Simulation summary

Within HSE06, ScCrTaO6 (space group #102) is found to have a sizes of the largest moments within atomic spheres (Cr) of 1.74 μB.
Within HSE06, KNaPa2S5 (space group I4/mcm) is found to have a sizes of the largest moments within atomic spheres (Pa) of 0.85 μB.
Within HSE06, Ce5Th3N8 (space group R-3m) is found to have a sizes of the largest moments within atomic spheres (Ce) of 0.92 μB.
BaNb(PO4)2 (space group #12) was studied in HSE06, where its sizes of the largest moments within atomic spheres (Nb) equals 0.47 μB.
Within HSE06, La2FeSnO6 (space group #148) is found to have a sizes of the largest moments within atomic spheres (Fe) of 3.49 μB.
Within HSE06, HgV2(P2O7)2 (space group #2) is found to have a sizes of the largest moments within atomic spheres (V) of 1.54 μB.
Within HSE06, CsCeIn2Cl6 (space group #146) is found to have a sizes of the largest moments within atomic spheres (Ce) of 0.98 μB.
Within HSE06, CrSn3Br2Cl6 (space group #12) is found to have a sizes of the largest moments within atomic spheres (Cr) of 3.46 μB.